First-principles data

HSE06 gives the (001) surface of Ag2PO4 in Fddd (5.9 Å film) a WF of 8.26 eV.